Computed values

We ran PBEsol barriers and modes in the five-frequency model on Ag in a dilute Rh–Ag alloy at 770 °C and found that its log10 of the impurity diffusion coefficient in cm² s⁻¹ is -20.21.
We ran PBEsol barriers and modes in the five-frequency model on Zr in Cu at 244 °C and −1.5 GPa (remark: positive pressure is hydrostatic tension) and found that its log10 of the impurity diffusion coefficient in cm² s⁻¹ is -18.64.
When Au in Al at 245 °C and +0.4 GPa is calculated with PBEsol barriers and modes in the five-frequency model (remark: positive pressure is hydrostatic tension), the log10 of the impurity diffusion coefficient in cm² s⁻¹ is -13.61.
We ran PBEsol barriers and modes in the five-frequency model on Tl in Cu at 300 °C and −0.5 GPa (remark: positive pressure is hydrostatic tension) and found that its log10 of the impurity diffusion coefficient in cm² s⁻¹ is -17.88.
When Sb-doped Ag (dilute limit, −1.5 GPa, 430 °C) is calculated with PBEsol barriers and modes in the five-frequency model (remark: positive pressure is hydrostatic tension), the log10 of the impurity diffusion coefficient in cm² s⁻¹ is -14.04.
When Cd-doped Cu (dilute limit, −0.8 GPa, 490 °C) is calculated with PBEsol barriers and modes in the five-frequency model (remark: positive pressure is hydrostatic tension), the log10 of the impurity diffusion coefficient in cm² s⁻¹ is -15.03.
When Sb in Cu at 250 °C and −1.5 GPa is calculated with PBEsol barriers and modes in the five-frequency model (remark: positive pressure is hydrostatic tension), the log10 of the impurity diffusion coefficient in cm² s⁻¹ is -19.31.
When Mg-doped Al (dilute limit, +0.4 GPa, 230 °C) is calculated with PBEsol barriers and modes in the five-frequency model (remark: positive pressure is hydrostatic tension), the log10 of the impurity diffusion coefficient in cm² s⁻¹ is -14.44.
When Au in a dilute Ag–Au alloy at 540 °C is calculated with PBEsol barriers and modes in the five-frequency model, the log10 of the impurity diffusion coefficient in cm² s⁻¹ is -13.66.
We ran PBEsol barriers and modes in the five-frequency model on Pb-doped Ir (dilute limit, −0.3 GPa, 745 °C) (remark: positive pressure is hydrostatic tension) and found that its log10 of the impurity diffusion coefficient in cm² s⁻¹ is -22.26.
We ran PBEsol barriers and modes in the five-frequency model on Pb in Ag at 360 °C and +0.6 GPa (remark: positive pressure is hydrostatic tension) and found that its log10 of the impurity diffusion coefficient in cm² s⁻¹ is -13.76.
We ran PBEsol barriers and modes in the five-frequency model on Au-doped Cu (dilute limit, −0.9 GPa, 410 °C) (remark: positive pressure is hydrostatic tension) and found that its log10 of the impurity diffusion coefficient in cm² s⁻¹ is -17.17.
When Sb-doped Rh (dilute limit, −1.5 GPa, 770 °C) is calculated with PBEsol barriers and modes in the five-frequency model (remark: positive pressure is hydrostatic tension), the log10 of the impurity diffusion coefficient in cm² s⁻¹ is -19.76.